Formula	Symmetry	Functional	DOS within ~0.4 eV of EF [states/eV per atom]
Y4GePTe2	Cmmm	r2SCAN+SOC	0.248